Computed values

compound; symmetry; case; theory; remark; energy of substitution [eV]
MgScPtCu; F-43m, No. 216; Ni atom occupying a Pt lattice site (Ni(Pt)), sublattice concentration 1/8; r2SCAN+rVV10; -; 1.88
2H beta-CuCNS; -; Te atom occupying a S lattice site (Te(S)), sublattice concentration 1/8; LDA; doubtful: it includes the strain energy of another functional's geometry; 1.62
VMo2CrN4; P-6m2, No. 187; Ti atom occupying a Mo lattice site (Ti(Mo)), sublattice concentration 1/8; r2SCAN; -; -2.39
Ga2Se5; I4/m, No. 87; Zn atom occupying a Ga lattice site (Zn(Ga)), sublattice concentration 1/8; LDA; doubtful: it includes the strain energy of another functional's geometry; 1.01
Zr5Ge4; P6_3/mcm, No. 193; Mo atom occupying a Zr lattice site (Mo(Zr)) (8-fold site), sublattice concentration 1/20; r2SCAN; doubtful; 1.05
NaLiBa2H6; P4/mmm, No. 123; Cd atom occupying a Na lattice site (Cd(Na)), sublattice concentration 1/4; r2SCAN+D3(BJ); doubtful: it includes the strain energy of another functional's geometry; 1.80
lithium niobate-type ZnGeO3; -; As atom occupying a Ge lattice site (As(Ge)), sublattice concentration 1/8; r2SCAN; -; 3.02
GeS2; P42/nmc; C substituting for S, 1 in 16; r2SCAN; doubtful: it includes the strain energy of another functional's geometry; 4.49
HfRh4Zn2Al; P4/mmm, No. 123; In atom occupying an Al lattice site (In(Al)), sublattice concentration 1/4; PBEsol; -; 1.43
Ba4PtPd2; I-42d, No. 122; Al atom occupying a Pt lattice site (Al(Pt)), sublattice concentration 1/4; MACE-MPA-0 (machine-learned potential); -; 1.94
rhombohedral ScCuO2; -; Rh atom occupying a Cu lattice site (Rh(Cu)), sublattice concentration 1/13; MACE-MPA-0 (machine-learned potential); -; 1.49
IrCu2O5; C2/c, No. 15; N atom occupying an O lattice site (N(O)) (2-fold site), sublattice concentration 1/30; HSE06; doubtful: it includes the strain energy of another functional's geometry; 2.70
Zr2B; R-3m, No. 166; C atom occupying a B lattice site (C(B)), sublattice concentration 1/8; optB88-vdW; doubtful: it includes the strain energy of another functional's geometry; 1.31
La4Bi2AsN2; C2/m, No. 12; Sb atom occupying a Bi lattice site (Sb(Bi)), sublattice concentration 1/6; HSE06; doubtful: it includes the strain energy of another functional's geometry; -0.18
TaNbMoRh; F-43m, No. 216; Au atom occupying a Rh lattice site (Au(Rh)), sublattice concentration 1/8; r2SCAN; -; 1.39
YRu4P2; P4_2/mnm, No. 136; Cu atom occupying a Ru lattice site (Cu(Ru)), sublattice concentration 1/16; r2SCAN; -; 0.53